Simulation summary

Task: estimate the DFT (r2SCAN) result for FrPdIO6 (P312).
Answer: volume per atom 18.0 Å3/atom

Q: What does DFT (r2SCAN) give for V3GaCoSe8 (R3m)?
A: The hole effective mass in the ab plane is 1.6 m0 and the hole effective mass along c is 7.8 m0.

Q: What does r²SCAN+U shifted to the HSE06 gap give for Fe5NiO8 (C2/m)?
A: The RI at 589 nm (vibration direction 19° from a) is 2.29, the refractive index at 589 nm at 54° to the c axis is 2.53 and the RI at 589 nm (along b) is 2.54.

Task: estimate the DFT (r2SCAN) result for WV6Ge (Pm-3).
Answer: shear modulus μ 85.0 GPa, Young's modulus E 224 GPa, transverse contraction ratio 0.32, density ρ 8.51 g cm⁻³, bulk modulus under hydrostatic loading 204 GPa and elastic anisotropy index Aᵁ 0.00

Task: estimate the r²SCAN+rVV10 result for ScHCl2 (P63/mmc).
Answer: energy above hull (E_hull) 0.0 meV atom⁻¹, cohesive energy per atom 4.20 eV atom⁻¹ and density ρ 2.90 g cm⁻³

Q: What does DFT (r2SCAN) give for Sr2RhPt3Ga4 (P-4m2)?
A: The absorptive part of the interband relative permittivity at 0.5 eV is 74, the absorptive part of the interband relative permittivity at 0.75 eV is 69, the absorptive part of the interband relative permittivity at 1 eV is 41, the absorptive part of the interband relative permittivity at 1.25 eV is 30, the absorptive part of the interband relative permittivity at 1.5 eV is 24 and the absorptive part of the interband relative permittivity at 2 eV is 17.

Q: What does DFT (r2SCAN) give for SmNiGa2 (Cmmm)?
A: The formation energy per atom is -0.71 eV atom⁻¹.

Q: What does DFT (r2SCAN) give for Sc4Pt3Au (R-3m)?
A: The Sc 3d electron count per atom (filled states) is 1.8, the barycentre of the filled part of the Sc 3d band referenced to the Fermi energy is -2.93 eV, the Pt 5d electron count per atom (filled states) is 9.0, the barycentre of the filled part of the Pt 5d band referenced to the Fermi energy is -3.78 eV, the Au 5d electron count per atom (filled states) is 9.6 and the barycentre of the filled part of the Au 5d band referenced to the Fermi energy is -5.43 eV.

Q: What does DFT (r2SCAN) give for Ru3GdB2 (P6/mmm)?
A: The d(log moment)/d(log volume) is 0.73 and the bulk modulus under hydrostatic loading is 229 GPa.

Task: estimate the DFT (r2SCAN) result for RuMnTaTi (F-43m).
Answer: compression modulus 241 GPa

Q: What does DFT (r2SCAN) give for AlTlSi3O8 (P-1)?
A: The mean Bader charge on thallium atoms is 0.85 e, the mean Bader charge on aluminum atoms is 2.59 e, the mean Bader charge on silicon atoms is 3.35 e and the mean Bader charge on oxygen atoms is -1.69 e.

Task: estimate the DFT (r2SCAN) result for the Mössbauer signal from 193Ir nuclei in IrFeCsO6 (P312).
Answer: Ir IS vs. Ir metal 1.77 mm/s